| crystal | space group | functional | result |
|---|---|---|---|
| CsRbBr2 | P4/mmm | r2SCAN+rVV10 | electron density of states mass 0.39 m_e; effective density of conduction states at 300 K 6e+18 per cm³; distance to the next conduction band 0.74 eV; hole mass 2.2 m_e; hole density of states mass 15 m_e; effective density of valence states at 300 K 1.5e+21 per cm³ |
| HfTh2Sr3P6 | C2/m, #12 | r2SCAN+rVV10 | electron density of states mass 0.64 m_e; effective density of conduction states at 300 K 1.3e+19 per cm³; distance to the next conduction band 0.64 eV; hole mass 0.47 m_e; hole density of states mass 0.75 m_e; effective density of valence states at 300 K 1.6e+19 per cm³ |
| C4H10N12O2 | Cc, #9 | r2SCAN+rVV10 | electron density of states mass 13 m_e; effective density of conduction states at 300 K 1.1e+21 per cm³; distance to the next conduction band 0.00 eV; hole mass 17 m_e; hole density of states mass 11 m_e; effective density of valence states at 300 K 9.5e+20 per cm³ |
| AgB3F12 | R3c, #161 | r²SCAN | electron density of states mass 9.4 m_e; effective density of conduction states at 300 K 7.2e+20 per cm³; distance to the next conduction band of its spin 0.00 eV; hole mass 35 m_e; hole density of states mass 19 m_e; effective density of valence states at 300 K 2e+21 per cm³ |
| C13H13F2IN2 | P-1, #2 | r2SCAN+rVV10 | electron density of states mass 7.1 m_e; effective density of conduction states at 300 K 4.8e+20 per cm³; distance to the next conduction band 0.12 eV; hole mass 20 m_e; hole density of states mass 11 m_e; effective density of valence states at 300 K 8.9e+20 per cm³ |
| FeCuFrF6 | P1, #1 | r2SCAN+U | electron density of states mass 16 m_e; effective density of conduction states at 300 K 1.6e+21 per cm³; distance to the next conduction band of its spin 0.30 eV; hole density of states mass 17 m_e; effective density of valence states at 300 K 1.8e+21 per cm³; distance to the next valence band of its spin 0.01 eV |
| C6H7BrN2O2 | Fdd2, #43 | r2SCAN+rVV10 | electron density of states mass 10 m_e; effective density of conduction states at 300 K 7.9e+20 per cm³; distance to the next conduction band 0.00 eV; hole mass 6.3 m_e; hole density of states mass 7.7 m_e; effective density of valence states at 300 K 5.4e+20 per cm³ |
| Cs4HTeCl | I4mm | r2SCAN+rVV10 | electron density of states mass 0.46 m_e; effective density of conduction states at 300 K 7.8e+18 per cm³; distance to the next conduction band 0.58 eV; hole mass 2.3 m_e; hole density of states mass 4.9 m_e; effective density of valence states at 300 K 2.7e+20 per cm³ |
| NaGaNbP3O12 | R3c, #161 | r²SCAN | electron density of states mass 6.5 m_e; effective density of conduction states at 300 K 4.2e+20 per cm³; distance to the next conduction band 0.04 eV; hole mass 2.3 m_e; hole density of states mass 2.4 m_e; effective density of valence states at 300 K 9.3e+19 per cm³ |
| Bi2KRb3O5 | Cm, #8 | r²SCAN | electron density of states mass 3.3 m_e; effective density of conduction states at 300 K 1.5e+20 per cm³; distance to the next conduction band 0.53 eV; hole mass 9.9 m_e; hole density of states mass 7.6 m_e; effective density of valence states at 300 K 5.2e+20 per cm³ |
| BaCaCrF7 | P2/c | r2SCAN+U | electron density of states mass 7.0 m_e; effective density of conduction states at 300 K 4.7e+20 per cm³; distance to the next conduction band of its spin 0.00 eV; distance to the conduction bottom of the other spin 0.83 eV; hole mass 37 m_e; hole density of states mass 15 m_e |
| Np2NaRb3Te6 | C2/m, #12 | r2SCAN+rVV10 | electron density of states mass 14 m_e; effective density of conduction states at 300 K 1.3e+21 per cm³; distance to the next conduction band of its spin 0.04 eV; hole mass 8.5 m_e; hole density of states mass 7.9 m_e; effective density of valence states at 300 K 5.6e+20 per cm³ |
| FrCaCO3F | P-62m, #189 | r²SCAN | electron density of states mass 0.49 m_e; effective density of conduction states at 300 K 8.7e+18 per cm³; distance to the next conduction band 0.63 eV; hole mass 7.8 m_e; hole density of states mass 6.0 m_e; effective density of valence states at 300 K 3.7e+20 per cm³ |
| YbFrCl3 | Pm-3m, #221 | r2SCAN+rVV10 | electron density of states mass 0.34 m_e; effective density of conduction states at 300 K 5e+18 per cm³; distance to the next conduction band 0.38 eV; hole mass 26 m_e; hole density of states mass 34 m_e; effective density of valence states at 300 K 5e+21 per cm³ |
| Sr3MoN4 | C2/c | r²SCAN | electron density of states mass 1.2 m_e; effective density of conduction states at 300 K 3.2e+19 per cm³; distance to the next conduction band 0.33 eV; hole mass 14 m_e; hole density of states mass 12 m_e; effective density of valence states at 300 K 1e+21 per cm³ |
| NiO2 | P63/mmc, #194 | r2SCAN+U+rVV10 | electron density of states mass 3.7 m_e; effective density of conduction states at 300 K 1.8e+20 per cm³; distance to the next conduction band 0.17 eV; hole mass 2.2 m_e; hole density of states mass 7.7 m_e; effective density of valence states at 300 K 5.3e+20 per cm³ |